Calculated properties

Within PET-OMAD-S+D3(BJ) (machine-learned potential), monoclinic RbK3Te2Br8I4 in Pm, #6 is found to have a formation enthalpy of -1.23 eV/atom.
Within HSE06 hybrid DFT, rhombohedral Ga4AlN2As3 in R3m, #160 (remark: doubtful: it includes the strain energy of another functional's geometry) is found to have a formation enthalpy of -0.23 eV/atom.
tetragonal K3InBr4 in I4/mmm, #139 was studied in r²SCAN+rVV10, where its formation enthalpy equals -1.81 eV/atom.
monoclinic Sr3Au2Sn2 in C2/m, #12 was studied in r2SCAN meta-GGA, where its formation enthalpy equals -0.78 eV/atom.